Computed values

When an In atom (bonded to 6 O at 2.11 to 2.31 Å) in amorphous In-Zn mixed oxide with a molar In-to-Zn ratio of 1:1 (quenched, defect-free, sample ID 3) is calculated with r2SCAN with semicore states (remark: such values missed their lab check, which had only other elements; a learned potential made the glass; the sign means little, as η is near 1), the QCC C_Q for In-115 is 178 MHz.
We ran HSE06-D3(BJ)//r2SCAN+rVV10 on the reaction Al* + 3 F* + 3 Sn(acac)2(g) → Al vacancy + Al(acac)3(g) + 3 SnF(acac)(g) at a top Al atom (originally bonded to 3 F and 3 O) on fluorinated α-Al2O3(0001), with 10.2 F per nm² (in a rebuilt form of the surface, 1.37 nm² cell) (remark: r2SCAN+rVV10 missed its lab check on which materials etch; the starting site has a lower form; the surface has many rebuilt forms, and lower ones may exist) and found that its overall ΔE per removed atom is 2.68 eV.
When ring fragment cyclo[C(CH(CH3)2)CH2CH2CH(CH3)CHCH] adsorbed on the Ru(0001) facet is calculated with RPBE//rev-vdW-DF2 (remark: the same calculation in rev-vdW-DF2 missed its lab check), the ΔEf [CH4(g)/H2(g) reference] is 9.77 eV.
When Si2(ads) on NiAl(110) with Al/Ni termination is calculated with rev-vdW-DF2, the shortest adsorbate-to-substrate Si–Ni bond distance is 2.34 Å, the shortest adsorbate-to-substrate Si–Al bond distance is 2.70 Å and the silicon–silicon bond length in the adsorbate is 2.47 Å.
We ran B2GP-PLYP-D3(BJ)//ωB97X-D3(BJ) on the gas-phase dissociative ionization e⁻ + TiCl4(CO) → TiCl4 + CO⁺ + 2 e⁻ (remark: not checked against measurements) and found that its thermochemical threshold Eth(0 K) is 14.05 eV.
We ran rev-vdW-DF2 on the band of the O-H stretch of hydrogen-bonded OH bonded to Si (mixed with the N-H stretch of hydrogen-bonded NH bonded to two Si; the lower in wavenumber of 2 such; one mode per cell) on amorphous Si2N2O with 1.7 NH2/nm², 3.4 OH/nm² and 3.4 NH/nm² (cell area 1.2 nm²) (remark: one small patch, and a learned potential made the glass) and found that its mean bond distance of the stretching bonds is 0.986 Å.
We ran r2SCAN+rVV10 on adsorbed Br2 on the distorted bare c-TaN(100) surface (coverage 0.65 per nm², reacted: split into 2 × Br (on Ta), 1 Br-Br bond opened) (remark: the thin slab distorts; the surface is metastable, as it has a lower form) and found that its shortest Br(adsorbate)-Ta(surface) bond length is 2.55 Å.
When the V_Ga–As_N center in GaN (charge -2, spin 1/2, about Cs symmetry, nucleus: As with 3 Ga at 2.36 to 2.37 Å, part of the defect and with the most spin) is calculated with PBEsol on HSE06 geometries, the eQV_zz/h at the ⁷⁵As nucleus is 142 MHz and the net spin within the atom's Voronoi cell is 0.288 electrons.
When an O atom (bonded to 2 Si of the surface) of reacted H2O2 (split into H2O (with no bond to the surface) and O (on Si)) on NH2/H-terminated Si(100)-(2×1) (one of each per dimer, all NH2 on the same side of the dimer row) (adsorbed at an areal density of 0.85/nm²) is calculated with r2SCAN ΔSCF on r2SCAN+rVV10 geometries (remark: not checked against measurements; other products may be lower), the ΔBE(O 1s) vs. O bonded to H and O in H2O2(g) is -5.35 eV, the initial-state part of the O 1s shift (relative to O bonded to H and O in gaseous H2O2) is -1.79 eV and the final-state (screening) part of the O 1s shift (relative to O bonded to H and O in gaseous H2O2) is -3.56 eV.
We ran detailed balance with unit sticking on r2SCAN+rVV10//rev-vdW-DF2 on CH3CH(CH3)CH3 adsorbed on the Mo/N-terminated (001) surface of β-Mo2N (remark: the same calculation in rev-vdW-DF2 missed its lab check on binding energies) and found that its log10 of the rate constant for desorption in s⁻¹ at 200 °C is 8.8, its log10 of the rate constant for desorption in s⁻¹ at 300 °C is 9.9 and its log10 of the rate constant for desorption in s⁻¹ at 400 °C is 10.6.
When the reaction HfH3* + F* → Hf vacancy + HfH3F(g) at a top Hf atom (originally bonded to 6 F) on glassy HfF4 (1.39 nm² surface cell) is calculated with HSE06-D3(BJ)//r2SCAN+rVV10 (remark: not checked against measurements; includes a rearrangement of the surface; one site of one small amorphous model), the desorption energy (E_des) of the etch product is 3.75 eV.
When slip by [001] on (110) in RuAl (Pm-3m) is calculated with PBEsol on r2SCAN geometries (remark: not checked against measurements; the true top may lie between two points), the unstable stacking fault energy γ_usf with in-plane relaxation also allowed is 1036 mJ/m².
When perovskite-phase CaHfO3 (epitaxial (110) film, 0% in-plane biaxial strain, P-1 symmetry) is calculated with r2SCAN+rVV10 (remark: not checked against measurements), the O contribution to the valence band maximum is 0.94, the Hf contribution to the valence band maximum is 0.05, the Hf-projected weight of the conduction band edge is 0.83, the Ca-projected weight of the conduction band edge is 0.09 and the O-projected weight of the conduction band edge is 0.08.
When the unimolecular decomposition of the free TaOF2 cation to F + TaOF⁺ is calculated with ωB97M-V//ωB97X-D3(BJ) (remark: not checked against measurements), the fragmentation energy at 0 K is 5.87 eV.
We ran HISS on one H atom captured in an O vacancy in a-InGaZnO_x (In:Ga:Zn = 3:1:2) (averaged over sites) (remark: a learned potential made the glass; not checked against measurements; leaves out sites that trap nothing, so probably too deep for the whole film; some of its traps are shallow in r2SCAN, and may ionise in a larger cell) and found that its charge-state transition level (−/+) under the CBM is -0.70 eV and its energy of the conduction band minimum relative to the (+1/-1) transition level, after any downhill hop at each charge is -0.86 eV.
We ran PBEsol + transition-state theory with r2SCAN vibrations on Al vacancy in ZrAl (Cmcm) (remark: the same calculation in r2SCAN missed its lab check on diffusion in compounds) and found that its lg D of the migrating defect in the [001] direction (c axis), D in cm² s⁻¹, 300 °C is -10.6.